Calculated properties

[HSE06 on r2SCAN geometries] amorphous In-Ga-Zn-O (In:Ga:Zn = 2:3:1), O atom (bonded to 3 In and 1 Ga; 3.80 Å from the defect) at interstitial H (charge -1; as H on metal; nearest metals In at 1.8 Å, Ga at 1.9 Å, In at 2.5 Å, Zn at 2.6 Å and In at 3.2 Å) (remark: such values missed their lab check; a learned potential made the glass; usually not the lowest form at this charge): oxygen-17 quadrupolar coupling C_Q = 2.68 MHz
[r²SCAN] amorphous In-Ga-Zn-O (In:Ga:Zn = 1:4:1), O atom (bonded to 3 Ga; 3.12 Å from the defect) at an O vacancy (charge +2; the missing O was bonded to 1 In, 1 Ga and 1 Zn; nearest metals Zn at 2.2 Å, In at 2.4 Å, Ga at 2.7 Å, Ga at 3.2 Å and Ga at 3.8 Å) (remark: such values missed their lab check; a learned potential made the glass): oxygen-17 quadrupolar coupling C_Q = 5.28 MHz, asymmetry parameter η of the electric field gradient tensor = 0.24
[r²SCAN] amorphous In-Ga-Zn-O (In:Ga:Zn = 3:2:1), O atom (bonded to 2 In and 2 Ga; 3.31 Å from the defect) at interstitial H (charge +1; as a hydroxyl; nearest metals Ga at 2.4 Å, Ga at 2.6 Å, Ga at 2.6 Å, In at 2.6 Å and In at 2.9 Å) (remark: such values missed their lab check; a learned potential made the glass): oxygen-17 quadrupolar coupling C_Q = 3.59 MHz, asymmetry parameter η of the electric field gradient tensor = 0.41
[r²SCAN] a-GaZnO (Ga:Zn = 5:1), O atom (neighbours Ga at 1.87 Å (which has 4 O), Ga at 1.95 Å (5 O), Ga at 1.98 Å (4 O); 2.55 Å from the defect) at an O vacancy holding one H (charge -1; as H on metal; the missing O was bonded to 3 Ga; nearest metals Ga at 1.6 Å, Ga at 1.7 Å, Ga at 2.2 Å, Ga at 3.2 Å and Ga at 3.3 Å) (remark: such values missed their lab check; a learned potential made the glass; metals trap two of the electrons): oxygen-17 quadrupolar coupling C_Q = 5.65 MHz, asymmetry parameter η of the electric field gradient tensor = 0.71
[r²SCAN] amorphous In-Zn oxide (In:Zn = 5:1), O atom (bonded to 4 In; 2.87 Å from the defect) at an O vacancy holding one H (charge +1; as H on metal; the missing O was bonded to 1 In and 2 Zn; nearest metals Zn at 1.8 Å, Zn at 1.9 Å, In at 2.0 Å, In at 3.2 Å and In at 3.7 Å) (remark: such values missed their lab check; a learned potential made the glass): oxygen-17 quadrupolar coupling C_Q = 2.21 MHz, asymmetry parameter η of the electric field gradient tensor = 0.86
[r2SCAN with semicore states] a-GaZnO (Ga:Zn = 1:1), O atom (bonded to 1 Ga and 3 Zn at 1.85 to 2.07 Å), defect-free, quenched sample 8 (remark: such values missed their lab check; a learned potential made the glass): oxygen-17 quadrupolar coupling C_Q = 2.55 MHz
[r²SCAN] amorphous In-Zn oxide (In:Zn = 2:1), O atom (bonded to 2 In and 2 Zn; to 1 In and 2 Zn without the defect; 3.51 Å from the defect) at interstitial H (charge -1; as a hydroxyl; nearest metals Zn at 2.5 Å, Zn at 2.7 Å, In at 2.7 Å, In at 3.0 Å and In at 3.0 Å) (remark: such values missed their lab check; a learned potential made the glass; the structure isn't a minimum in HSE06; it may ionize in a larger cell; metals trap two of the electrons, and in HSE06 such forms are almost never as stable as charge +1; includes a lasting rearrangement of the glass): oxygen-17 quadrupolar coupling C_Q = 4.01 MHz, asymmetry parameter η of the electric field gradient tensor = 0.79
[r²SCAN] amorphous In-Ga-Zn-O (In:Ga:Zn = 1:3:2), O atom (of a hydroxyl; neighbours Zn at 2.00 Å (which has 5 O), In at 2.26 Å (4 O); H at 0.965 Å; 0.97 Å from the defect) at interstitial H (charge -1; as a hydroxyl; nearest metals Ga at 2.4 Å, Zn at 2.4 Å, In at 2.7 Å, Ga at 3.0 Å and Ga at 3.0 Å) (remark: such values missed their lab check; a learned potential made the glass; metals trap two of the electrons, and in HSE06 such forms are almost never as stable as charge +1): oxygen-17 quadrupolar coupling C_Q = -7.07 MHz, asymmetry parameter η of the electric field gradient tensor = 0.32
[HSE06 on r2SCAN geometries] a-InZnO (In:Zn = 1:3), O atom (bonded to 1 In and 3 Zn; 2.91 Å from the defect) at an O vacancy with one H 3.4 Å away (charge -1; as H on metal; the missing O was bonded to 3 In and 1 Zn; the metals nearest to the vacant site are In at 1.7 Å, Zn at 2.0 Å, Zn at 2.2 Å, Zn at 2.7 Å and Zn at 3.0 Å) (remark: such values missed their lab check; a learned potential made the glass; it may ionize in a larger cell; metals trap two of the electrons, and in HSE06 such forms are almost never as stable as charge +1; the sign means little, as η is near 1): oxygen-17 quadrupolar coupling C_Q = -2.52 MHz
[r²SCAN] a-GaZnO (Ga:Zn = 2:1), O atom (bonded to 2 Ga and 1 Zn; 3.11 Å from the defect) at an O vacancy (charge 0; the missing O was bonded to 3 Ga; nearest metals Ga at 1.4 Å, Ga at 2.2 Å, Ga at 2.8 Å, Zn at 3.3 Å and Ga at 3.3 Å) (remark: such values missed their lab check; a learned potential made the glass): oxygen-17 quadrupolar coupling C_Q = 4.48 MHz, asymmetry parameter η of the electric field gradient tensor = 0.80
[r²SCAN] amorphous In-Ga-Zn-O (In:Ga:Zn = 2:1:3), O atom (bonded to 1 In, 1 Ga and 2 Zn; 2.73 Å from the defect) at an O vacancy (charge 0; the missing O was bonded to 2 In and 1 Zn; nearest metals In at 2.0 Å, Zn at 2.3 Å, In at 2.6 Å, Zn at 2.6 Å and In at 3.0 Å) (remark: such values missed their lab check; a learned potential made the glass; it may ionize in a larger cell): oxygen-17 quadrupolar coupling C_Q = -2.20 MHz, asymmetry parameter η of the electric field gradient tensor = 0.40
[HSE06 on r2SCAN geometries] a-InGaO (In:Ga = 1:1), O atom (bonded to 1 In and 2 Ga; 3.51 Å from the defect) at an O vacancy with one H 3.3 Å away (charge -1; as H on metal; the missing O was bonded to 1 In and 2 Ga; the metals nearest to the vacant site are In at 1.5 Å, Ga at 1.7 Å, Ga at 2.7 Å, Ga at 3.5 Å and In at 3.7 Å) (remark: such values missed their lab check; a learned potential made the glass; metals trap two of the electrons, and in HSE06 such forms are almost never as stable as charge +1): oxygen-17 quadrupolar coupling C_Q = 4.82 MHz